crystal, case, method, remark, result
amorphous HfO2 with 6.7 OH per nm², "reaction HfCl4 → HfCl3* + Cl* at a full inhibitor layer of CF3C2H4SH (bound by CF3C2H4SH + OH* → C3H4SF3* + H2O; 3.3 per nm²), 1.19 nm² cell, gas at 10 Pa", transition-state theory on HSE06-D3(BJ)//r2SCAN+rVV10, "not checked against measurements; from a constrained structure, not a true saddle; one patch of a glass that a learned potential made; the product can fall back, so it assumes a further step that takes 1 s; the top may be a constrained point on the way into the layer; with estimated vibrations", "log10 of the site-normalised net rate (s⁻¹) at 150 °C, parallel reactions not considered -6.8; log10 of the site-normalised net rate (s⁻¹) at 250 °C, parallel reactions not considered -6.5; log10 of the site-normalised net rate (s⁻¹) at 350 °C, parallel reactions not considered -7.6"
bare Cu(111) surface, "HfCl4 adsorbed on a full inhibitor layer of pyridine (bound by pyridine → C5H4N* + ½ H2; 4.7 per nm²), less one molecule per cell,, 1.48 nm² supercell", transition-state theory on r2SCAN+rVV10, not checked against measurements; it binds more strongly between the inhibitors; rates may be too high at low temperature; with estimated vibrations, "log10 of the pre-exponential for desorption of the adsorbed molecule without reaction, in s⁻¹, at 250 °C 16.8; log10 of the rate coefficient for molecular desorption in s⁻¹ at 250 °C 10.4; log10 of the rate coefficient for molecular desorption in s⁻¹ at 350 °C 11.5"
"hydroxylated hexagonal La2O3(0001), with 10.0 OH per nm²", "reaction MoO2Cl2 → MoO2Cl* + Cl* at a full inhibitor layer of aniline (bound by aniline + OH* → C6H6N* + H2O; 3.3 per nm²), 1.20 nm² cell", HSE06-D3(BJ)//r2SCAN+rVV10, "not checked against measurements; from a constrained structure, not a true saddle; the constraint may raise the top; the slab has a lower form; the surface has many forms, and lower ones may exist", "transition-state energy relative to the separated reactants -0.14 eV; ΔE‡ (from the adsorbed state) 0.76 eV; transition-state energy difference between the inhibited and uninhibited surfaces (inhibited − uninhibited, each at its best site) 3.09 eV"
bare W(110) surface, "reaction Y(MeCp)3 → C18H20Y* + H* (by C-H scission; Y(MeCp)3 = tris(methylcyclopentadienyl)yttrium) at a full inhibitor layer of (dimethylamino)trimethylsilane (bound by SiMe3(NMe2) → SiC5H14N* + ½ H2; 2.0 per nm²), 1.48 nm² supercell, gas pressure 10 Pa", transition-state theory on optB88-vdW//r2SCAN+rVV10, "not checked against measurements; assumes that the H is carried off; the inhibitors move aside, over an unknown barrier; with estimated vibrations", "log10 of the site-normalised net rate (s⁻¹) at 150 °C, parallel reactions not considered -5.3; log10 of the site-normalised net rate (s⁻¹) at 250 °C, parallel reactions not considered -4.8; log10 of the site-normalised net rate (s⁻¹) at 350 °C, parallel reactions not considered -4.5"
Mo(110) with a (2×1) array of threefold-coordinated O adatoms at a coverage of 0.5 ML, "reaction MoO2Cl2 → MoO2Cl* + Cl* at a full inhibitor layer of (dimethylamino)trimethylsilane (bound by SiMe3(NMe2) → SiC3H9* + C2H6N*; 1.1 per nm²), less one molecule per cell,, 1.82 nm² supercell", optB88-vdW//r2SCAN+rVV10, not checked against measurements; an unconfirmed saddle, "transition-state energy relative to the separated reactants -1.92 eV; ΔE‡ (from the adsorbed state) 0.43 eV; transition-state energy difference between the inhibited and uninhibited surfaces (inhibited − uninhibited, each at its best site) -0.19 eV"
a-SiO2 with a surface OH coverage of 4.1 per nm², "H2 adsorbed on a full inhibitor layer of butanoic acid (bound by nPrCOOH + OH* → C4H7O2* + H2O; 3.4 per nm²), 1.45 nm² supercell, gas pressure 10 Pa", transition-state theory on r2SCAN+rVV10, this method missed its lab check on layers' densities and losses; one patch of a glass that a learned potential made; the slab has a lower form, "log10 of the equilibrium site occupancy (fraction of sites) by the intact molecule at 250 °C, neglecting reactions -7.5"
wurtzite CoO(0001) with 5.7 bridging OH per nm² (a model of native cobalt oxide), "reaction [C4H9O3P]* + Hf(NMe2)4 → NMe2* + [C4H9O3P]Hf(NMe2)3* (Hf(NMe2)4 = tetrakis(dimethylamido)hafnium) at a full inhibitor layer of butylphosphonic acid (bound by BuPO3H2 → PC4H10O3* + H*; 2.8 per nm²), less one molecule per cell,, 1.40 nm² supercell", HSE06-D3(BJ)//r2SCAN+rVV10, not checked against measurements; in the adsorbed product the ligand only bridges to the surface, energy change of reaction from isolated reactants to adsorbed products -0.43 eV
"amorphous Si2N2O slab bearing NH2 (1.7 nm⁻²), OH (3.4 nm⁻²) and NH (3.4 nm⁻²)", "reaction O-H* + RuCp2 → O-Ru(C5H5)* + CpH (RuCp2 = bis(cyclopentadienyl)ruthenium), 1.18 nm² supercell", optB88-vdW//r2SCAN+rVV10, r2SCAN+rVV10 missed its lab check on barriers; its edge-sharing tetrahedra may be unusually reactive; one patch of a glass that a learned potential made; the slab has a lower form, ΔE‡ (from the adsorbed state) 2.12 eV; transition-state energy relative to the separated reactants 1.23 eV
bare Ir(111) surface, "reaction Ru(EtCp)2 → C14H17Ru* + H* (by C-H scission; Ru(EtCp)2 = bis(ethylcyclopentadienyl)ruthenium) at a full inhibitor layer of (dimethylamino)trimethylsilane (bound by SiMe3(NMe2) → SiC5H14N* + ½ H2; 1.9 per nm²), 1.59 nm² supercell", r2SCAN+rVV10, not checked against measurements, "transition-state energy relative to the separated reactants 0.60 eV; ΔE‡ (from the adsorbed state) 1.50 eV; transition-state energy difference between the inhibited and uninhibited surfaces (inhibited − uninhibited, each at its best site) 2.74 eV; energy change of reaction from isolated reactants to adsorbed products -0.15 eV"
"amorphous Si3N4, surface groups: 4.3 NH2/nm² + 4.3 NH/nm²", "reaction N-H* + Ru(EtCp)2 → N-Ru(EtCp)* + EtCpH (Ru(EtCp)2 = bis(ethylcyclopentadienyl)ruthenium) at a full inhibitor layer of phenol (bound by phenol → C6H5O* + H*; 1.7 per nm²), less one molecule per cell,, 1.16 nm² supercell", ωB97M-V//r2SCAN+rVV10, not checked against measurements; an unconfirmed saddle; its edge-sharing tetrahedra may be unusually reactive; one patch of a glass that a learned potential made; the slab has a lower form, "transition-state energy relative to the separated reactants 1.54 eV; ΔE‡ (from the adsorbed state) 2.90 eV; transition-state energy difference between the inhibited and uninhibited surfaces (inhibited − uninhibited, each at its best site) -0.44 eV"
"TiN(111), with a full layer of O in the places of the next N, and H on one O in three, carrying the product of O-H* + Mo(NMe2)4 → O-Mo(NMe2)3* + HNMe2", "reaction Mo(NMe2)3* + H2 → MoH(NMe2)2* + HNMe2, 0.93 nm² supercell, gas pressure 10 Pa", transition-state theory on rev-vdW-DF2//r2SCAN+rVV10, not checked against measurements; the precursor's own reaction is doubtful, activation energy for reaction out of the adsorbed state from the Arrhenius equation at 250 °C 1.65 eV; log10[k(250 °C)/s⁻¹] for the adsorbed precursor state reacting -4.9; base-10 logarithm of the reverse rate coefficient in s⁻¹ at 250 °C 7.4; log10 of the reaction probability per impingement at T = 250 °C -17.7
"amorphous WO3 with 4.1 OH per nm² (a model of tungsten's native oxide), carrying the product of O-H* + Mo(cht)(CO)3 → O-Mo(CO)3(cht·H)*", "reaction Mo(CO)3(cht·H)* + H2 → Mo(CO)2(cht·H)(H2)* + CO, 1.46 nm² supercell, gas pressure 10 Pa", transition-state theory on optB88-vdW//r2SCAN+rVV10, not checked against measurements; one patch of a glass that a learned potential made; the precursor's own reaction is doubtful; with estimated vibrations, "log10 of the site-normalised net rate (s⁻¹) at 150 °C, parallel reactions not considered -11.7; log10 of the site-normalised net rate (s⁻¹) at 250 °C, parallel reactions not considered -8.6; log10 of the site-normalised net rate (s⁻¹) at 350 °C, parallel reactions not considered -6.5; log10 of the site-normalised net rate (s⁻¹) at 450 °C, parallel reactions not considered -5.0"
a-MoO3 with 4.1 OH/nm² (Mo native oxide model), "reaction [C6H5N]H* + Ru(EtCp)2 → [C6H5N]Ru(EtCp)* + EtCpH (Ru(EtCp)2 = bis(ethylcyclopentadienyl)ruthenium) at a full inhibitor layer of aniline (bound by aniline + OH* → C6H6N* + H2O; 2.7 per nm²), less one molecule per cell,, 1.46 nm² supercell", rev-vdW-DF2//r2SCAN+rVV10, not checked against measurements; one patch of a glass that a learned potential made, transition-state energy relative to the separated reactants 1.45 eV; ΔE‡ (from the adsorbed state) 2.29 eV; energy change of reaction from isolated reactants to adsorbed products 0.52 eV
a-Al2O3 with a surface OH coverage of 7.2 per nm², "reaction O-H* + ZnEt2 → O-ZnEt* + C2H6 (ZnEt2 = diethylzinc) at a full inhibitor layer of aniline (bound by aniline + OH* → C6H6N* + H2O; 4.5 per nm²), 1.11 nm² supercell, gas pressure 10 Pa", transition-state theory on ωB97M-V//r2SCAN+rVV10, not checked against measurements; one patch of a glass that a learned potential made; the slab has a lower form; with estimated vibrations, activation energy for reaction out of the adsorbed state from the Arrhenius equation at 250 °C 1.79 eV; log10[k(250 °C)/s⁻¹] for the adsorbed precursor state reacting -5.6; base-10 logarithm of the reverse rate coefficient in s⁻¹ at 250 °C -13.6; log10 of the reaction probability per impingement at T = 250 °C -18.5
"pristine cubic TaN(100), distorted", "reaction HfCpCl3 → Hf(C5H5)Cl2* + Cl* (HfCpCl3 = trichloro(cyclopentadienyl)hafnium), 1.54 nm² supercell", r2SCAN+rVV10, not checked against measurements; a structure isn't fully relaxed; the ideal slab's distortion is peculiar to this cell, "ΔE_rxn (separated reactants → adsorbed products, surface annealed) -3.39 eV"
"hydroxylated monoclinic ZrO2(-111), with 4.5 bridging OH per nm²", "tetrakis(dimethylamido)zirconium adsorbed on a full inhibitor layer of aniline (bound by aniline + OH* → C6H6N* + H2O; 2.3 per nm²), less one molecule per cell,, 1.33 nm² cell, gas at 10 Pa", transition-state theory on HSE06-D3(BJ)//r2SCAN+rVV10, not checked against measurements; with estimated vibrations, "log10 of the equilibrium site occupancy (fraction of sites) by the intact molecule at 250 °C, neglecting reactions -0.2"
Si(100)(2×1) saturated with one OH/H pair per dimer (all OH on one side of the row), "reaction O-H* + HfCp(NMe2)3 → O-Hf(NMe2)3* + CpH (HfCp(NMe2)3 = (cyclopentadienyl)tris(dimethylamido)hafnium), 1.18 nm² supercell, gas pressure 10 Pa", transition-state theory on rev-vdW-DF2//r2SCAN+rVV10, this method missed its lab check on sticking probabilities; a higher saddle may lie on the way; a lower path may exist; with estimated vibrations, "log10 of the site-normalised net rate (s⁻¹) at 150 °C, parallel reactions not considered -4.3; log10 of the site-normalised net rate (s⁻¹) at 250 °C, parallel reactions not considered -4.1; log10 of the site-normalised net rate (s⁻¹) at 350 °C, parallel reactions not considered -3.9; log10 of the site-normalised net rate (s⁻¹) at 450 °C, parallel reactions not considered -3.8"
"bare tetragonal W2N(001), of the β-Mo2N type", "reaction HfCl4 → HfCl3* + Cl* at a full inhibitor layer of (dimethylamino)trimethylsilane (bound by SiMe3(NMe2) → SiC5H14N* + ½ H2; 2.0 per nm²), less one molecule per cell,, 1.46 nm² cell, gas at 10 Pa", transition-state theory on optB88-vdW//r2SCAN+rVV10, "not checked against measurements; its electronic state is in doubt; the product can fall back, so it assumes a further step that takes 1 s; the slab has a lower form; with estimated vibrations", "log10 of the site-normalised net rate (s⁻¹) at 150 °C, parallel reactions not considered -2.8; log10 of the site-normalised net rate (s⁻¹) at 250 °C, parallel reactions not considered -2.2; log10 of the site-normalised net rate (s⁻¹) at 350 °C, parallel reactions not considered -1.7"
bare Ru(0001) surface, "reaction Ru(tmm)(CO)3 → Ru(tmm)(CO)2* + CO* (Ru(tmm)(CO)3 = tricarbonyl(trimethylenemethane)ruthenium) at a full inhibitor layer of butylsilane (bound by SiH3(nBu) → SiC4H10* + H2; 6.3 per nm²), 1.57 nm² supercell, gas pressure 10 Pa", transition-state theory on rev-vdW-DF2//r2SCAN+rVV10, "not checked against measurements; from a constrained structure, not a true saddle; other bonds change too; the final products' energy is unknown; the inhibitors move aside, over an unknown barrier; the reference layer relaxed to a lower form; with estimated vibrations", "log10 of the site-normalised net rate (s⁻¹) at 150 °C, parallel reactions not considered -82.0; log10 of the site-normalised net rate (s⁻¹) at 250 °C, parallel reactions not considered -66.6; log10 of the site-normalised net rate (s⁻¹) at 350 °C, parallel reactions not considered -56.1"
clean CoSi2(111) surface with Si-Co-Si trilayer termination, "reaction Hf(NMe2)4 → C8H23HfN4* + H* (by C-H scission; Hf(NMe2)4 = tetrakis(dimethylamido)hafnium) at a full inhibitor layer of butanethiol (bound by BuSH → C4H9S* + H*; 3.6 per nm²), 1.10 nm² supercell, gas pressure 10 Pa", transition-state theory on rev-vdW-DF2//r2SCAN+rVV10, "not checked against measurements; a product has no bond to the surface, and might desorb; assumes that the H is carried off; from a constrained structure, not a true saddle; with estimated vibrations", "log10 of the site-normalised net rate (s⁻¹) at 150 °C, parallel reactions not considered -25.4; log10 of the site-normalised net rate (s⁻¹) at 250 °C, parallel reactions not considered -22.2; log10 of the site-normalised net rate (s⁻¹) at 350 °C, parallel reactions not considered -20.1"
"OH/H-terminated Si0.5Ge0.5(100) (Si-OH and Ge-H on every dimer, alternating from side to side along the row)", "MoOCl4 adsorbed, 1.22 nm² supercell", transition-state theory on rev-vdW-DF2//r2SCAN+rVV10, not checked against measurements; an electron probably moves on adsorption; one random arrangement of the alloy, Arrhenius desorption activation energy of the intact molecule at 250 °C 1.46 eV; log10 of the rate coefficient for molecular desorption in s⁻¹ at 150 °C -0.9; log10 of the rate coefficient for molecular desorption in s⁻¹ at 250 °C 2.5; log10 of the rate coefficient for molecular desorption in s⁻¹ at 350 °C 4.7; log10 of the rate coefficient for molecular desorption in s⁻¹ at 450 °C 6.3
bare Ta(110) surface, "reaction MoCl5 → MoCl4* + Cl* at a full inhibitor layer of aniline (bound by aniline → C6H6N* + ½ H2; 2.4 per nm²), 1.23 nm² supercell", r2SCAN+rVV10, "not checked against measurements; a product has no bond to the surface, and might desorb", energy change of reaction from isolated reactants to adsorbed products -2.72 eV
GaN(0001) with three OH and one H2O per four surface Ga atoms, "full inhibitor layer of butanethiol (bound by BuSH + OH* → C4H9S* + H2O), grafting density 2.9 molecules/nm², 1.05 nm² simulation cell", r2SCAN+rVV10, another form might fill its gaps; the slab has a lower form; this layer may not form, average S-Ga bond length to the surface 2.28 angstrom; mean net Bader charge of the largest adsorbed fragment per molecule -0.47 e; change in the cell's dipole moment from the uninhibited surface (positive if its positive end points outward) 0.35 e Å
amorphous RuO2 film on Ru(0001) bearing 3.8 OH/nm² (model of the native oxide on Ru), "reaction [C2H3O2]* + Ru(tmm)(CO)3 → [C2H3O2]Ru(tmm)(CO)2* + CO (Ru(tmm)(CO)3 = tricarbonyl(trimethylenemethane)ruthenium) at a full inhibitor layer of acetic acid (bound by AcOH + OH* → C2H3O2* + H2O; 3.8 per nm²), 1.57 nm² supercell, gas pressure 10 Pa", transition-state theory on r2SCAN+rVV10, not checked against measurements; an unconfirmed saddle; one patch of a glass that a learned potential made; with estimated vibrations, log10 of the first-order pre-exponential factor for reaction of the adsorbed species in s⁻¹ at 250 °C 12.8
bare Rh(111) surface, "MoO2Cl2 adsorbed on a full inhibitor layer of (dimethylamino)trimethylsilane (bound by SiMe3(NMe2) → SiC5H14N* + ½ H2; 2.0 per nm²), less one molecule per cell,, 0.99 nm² supercell, gas pressure 10 Pa", transition-state theory on r2SCAN+rVV10, not checked against measurements; r2SCAN+rVV10's magnetism here may be an artefact; with estimated vibrations, "log10 of the equilibrium site occupancy (fraction of sites) by the intact molecule at 400 °C, neglecting reactions 0.0"
bare C54-TiSi2(001), "reaction Hf(NMe2)4 → C8H23HfN4* + H* (by C-H scission; Hf(NMe2)4 = tetrakis(dimethylamido)hafnium) at a full inhibitor layer of ethanol (bound by EtOH → C2H5O* + H*; 5.1 per nm²), less one molecule per cell,, 1.57 nm² cell", r2SCAN+rVV10, "the inhibitors move aside, over an unknown barrier; the slab has a lower form", Bader partial charge on the reacting Ti atom in the transition-state structure 1.41 e; Bader partial charge on the reacting Si atom in the transition-state structure 0.02 e; Bader partial charge on the reacting C atom in the transition-state structure 0.62 e; Bader partial charge on the reacting H atom in the transition-state structure -0.45 e
bare Co(0001) surface, "reaction C4H9S* + H2 → BuSH + H* at a full inhibitor layer of butanethiol (bound by BuSH → C4H9S* + ½ H2; 6.1 per nm²), 1.47 nm² supercell", optB88-vdW//r2SCAN+rVV10, r2SCAN+rVV10 missed its lab check on layers' densities and losses; a higher saddle may lie on the way; a lower path may exist; the saddle may be that of another motion, transition-state energy relative to the separated reactants 1.10 eV; largest E_a from a path minimum 0.67 eV